F-terminated Ge(110) with one F per top-layer Ge atom, etch step (*Ge)GeF3 + H(g) → *Ge• + GeHF3(g) (H• breaking the last Ge-Ge back bond; once the site has reacted with 2 F2), 1.36 nm² slab cell by HSE06-D3(BJ)//r2SCAN+rVV10 (remark: not checked against measurements; other bonds change too) => energy of reaction between the separated reactants and the separated products -1.84 eV, final-state energy before desorption, relative to the separated reactants -2.37 eV, energy to desorb the gaseous product 0.53 eV
reaction Ni(iPr-dad)* → Ni* + iPr-dad* on Al-terminated NiAl(100), iPr-dad: 1,4-diisopropyl-1,4-diazabutadiene by RPBE//rev-vdW-DF2 (remark: this method puts whole depositions too far uphill) => surface reaction energy ΔE, each adsorbate in its own cell -0.38 eV
Si3H8* dissociating to SiH3SiH2* + SiH3* on Co/Si-terminated CoSi(100) carrying 0.6 preadsorbed iPr-dad per square nanometre, 1.56 nm² cell, iPr-dad: 1,4-diisopropyl-1,4-diazabutadiene by rev-vdW-DF2 (remark: not checked against measurements; an adsorbate has partly split; an adsorbed state may be short-lived; it may split as it lands) => surface reaction energy ΔE, each adsorbate in its own cell -0.65 eV
reaction NH3* + I* → NH2* + HI* on Ni/Si-terminated NiSi(010) (axes b < a < c) by RPBE//rev-vdW-DF2 (remark: not checked against measurements) => surface reaction energy ΔE, each adsorbate in its own cell 1.27 eV
reaction Ru(EtCp)2* + H* → Ru(EtCp)* + EtCpH* on Ru(10-11), EtCpH: 1-ethylcyclopentadiene by optB88-vdW//rev-vdW-DF2 (remark: this method puts whole depositions too far uphill) => surface reaction energy ΔE, each adsorbate in its own cell -2.34 eV
Pt(C2H5)F5* dissociation to Pt(C2H4)F5* + H* at the (111) surface of platinum by rev-vdW-DF2 (remark: this method puts whole depositions too far uphill) => surface reaction energy ΔE, each adsorbate in its own cell 0.30 eV
ALD surface step NH3* + Br* → NH2* + HBr* on Mo(321) with 6.3 nm⁻² of preadsorbed Br, slab cell with a surface area of 1.11 nm² by r2SCAN+rVV10//rev-vdW-DF2 (remark: not checked against measurements; the layer rearranges into a higher form than its reference, and a lower one may exist) => surface reaction energy ΔE, each adsorbate in its own cell 1.42 eV
cyclo[CCCH2CH2CHCHCH2CH2]* + * → cyclo[CCCH2CH2CCHCH2CH2]* + H* over Ir(100) by rev-vdW-DF2 (remark: not checked against measurements) => surface reaction energy ΔE, each adsorbate in its own cell -0.44 eV
amorphous La2Si2O7, reaction Si-O + HBr → Si-Br + H-O of one molecule with one Si-O bond, at one 1.61 Å bond picked for a low transition state, with the attacked Si bonded to 4 O, and the leaving O to 1 Si and 2 La at angles of 97° and 113° to the bond by PBE0-D3(BJ) on r2SCAN+rVV10 geometries (remark: the same calculation in r2SCAN+rVV10 missed its lab check on reaction energies; a learned potential made the glass; other bonds change too; the search is unsure in glasses with a metal; the molecule splits at another bond first; the attacked bond doesn't fully break) => ΔE_r with respect to the isolated gas molecule and the empty glass host (exothermic if < 0) 0.08 eV
fluorinated α-Al2O3(0001) with 5.1 terminal and 5.1 bridging F per nm², etch step *AlF2 + *O + HF(g) + H2O(g) → *AlF2-F + *O-H + H2O(g) (HF splitting its H-F bond over AlF2 and O, with H2O as the proton's relay), A_cell = 1.37 nm² by rev-vdW-DF2//r2SCAN+rVV10 (remark: not checked against measurements) => reaction energy from separated reactants to separated products at the most favorable site found -0.64 eV
reaction Al(CH3CH(CH2)CH3)2(iPr-amd)* → Al(CH3CH(CH2)CH3)2* + iPr-amd* on Al/Cu-terminated θ-CuAl2(101), iPr-amd: N,N'-diisopropylacetamidinate by r2SCAN+rVV10//rev-vdW-DF2 (remark: this method puts whole depositions too far uphill) => surface reaction energy ΔE, each adsorbate in its own cell -0.28 eV
reaction SiH3Cl* → SiH2Cl* + H* on Ru/Si-terminated CsCl-type RuSi(110) with 6.2 CO per nm² preadsorbed, slab cell with a surface area of 0.97 nm² by optB88-vdW//rev-vdW-DF2 (remark: not checked against measurements; it may split as it lands) => surface reaction energy ΔE, each adsorbate in its own cell -0.31 eV
dissociation of adsorbed C2H5 into CH3CH* and H* on Al-terminated Ni2Al3(10-11) by optB88-vdW//rev-vdW-DF2 (remark: not checked against measurements) => surface reaction energy ΔE, each adsorbate in its own cell -0.04 eV
reaction CH2NC* → CH2* + CN* on Al/Cu-terminated η2-CuAl(001) (axes b < c < a) by optB88-vdW//rev-vdW-DF2 (remark: not checked against measurements) => surface reaction energy ΔE, each adsorbate in its own cell -0.78 eV
CHCHCCHC* → CHCHCCH* + C* over the Mo/Si-terminated tetragonal MoSi2(110) surface by optB88-vdW//rev-vdW-DF2 (remark: not checked against measurements) => surface reaction energy ΔE, each adsorbate in its own cell -0.08 eV
Rh(CH2CHCH2)(CO)* dissociation into Rh(CO)* and CH2CHCH2* on Rh(100) by r2SCAN+rVV10//rev-vdW-DF2 (remark: this method puts whole depositions too far uphill) => surface reaction energy ΔE, each adsorbate in its own cell -0.01 eV